MoNi3 (10-10) (space group P6_3/mmc), 8.7 Å film
functional: r²SCAN
average DOS within approximately ±0.2 eV of the Fermi level: 0.790 states/eV per atom

Fr2Se (space group Fm-3m)
functional: GGA-PBEsol
remark: without LO-TO splitting
maximum zone-center phonon frequency (no LO-TO splitting): 87 1/cm

Fe8Mn (space group I4/mmm)
functional: MEAM (force field)
modulus of rigidity (Hill average): 83.05 GPa
VRH-averaged elastic modulus E: 213.8 GPa
elastic modulus C11: 237.8 GPa
elastic modulus C12: 131.8 GPa
elastic modulus C13: 133.7 GPa
elastic modulus C33: 233.4 GPa

C2La3N3Rh2 (space group I4/mmm), neutral La-site vacancy (13-fold site), 50-atom cell
functional: GGA-PBEsol
average DOS within approximately ±0.4 eV of the Fermi level: 0.269 states/eV per atom

Ba2ZnAsSb (space group P21/m), Se substituting for As, 12.5% Se
functional: HSE06
remark: doubtful: a hybrid seldom loses a moment, so this one has probably kept a false state from its start
computed largest energy gap near the Fermi level: 0.859 eV
computed ε(lowest unoccupied) − ε(highest occupied): 0.000 eV
total magnetic moment per cell: 0.000 μ_B
highest spin moment of any atom: 0.000 μ_B

ordered Ba0.5Ca0.5PtGa (11-20) (space group P-3m1), 6.6 Å film
functional: r²SCAN
remark: doubtful
average DOS within approximately ±0.2 eV of the Fermi level: 0.508 states/eV per atom

Ag6Cu2Pd (space group Immm)
functional: MACE-MPA-0 (machine-learned potential)
modulus of rigidity (Hill average): 31.06 GPa
VRH-averaged elastic modulus E: 84.26 GPa
highest Γ-point phonon frequency of the simulation cell: 158.8 1/cm
excess enthalpy over a mechanical mixture of I4/mmm PdCu8 and I4/mmm PdAg8: 63.14 meV per atom
VRH Poisson's ratio: 0.356
longitudinal acoustic velocity (polycrystalline average): 3.753 km s⁻¹

CrV3Zr2 (space group R-3m), Na-for-Zr substitution, 1 in 8
functional: GGA-PBEsol
average DOS within approximately ±0.4 eV of the Fermi level: 1.420 states/eV per atom

PbN3Br (space group Pnma)
functional: r²SCAN
formation energy per atom: -0.07 eV atom⁻¹

SrLaAgIn (space group F-43m), (110) surface, 8.2 Å film
functional: HSE06
remark: doubtful
average DOS within approximately ±0.2 eV of the Fermi level: 0.619 states/eV per atom

Br6Ca2Mn, neutral Br-site vacancy (next to 3 Ca) in a sheet, 27-atom cell
functional: r²SCAN
computed largest energy gap near the Fermi level: 2.882 eV
computed ε(lowest unoccupied) − ε(highest occupied): 0.122 eV

LaRh2 (10-10) (space group P6_3/mmc), 13.9 Å film
functional: GGA-PBEsol
work function: 2.83 eV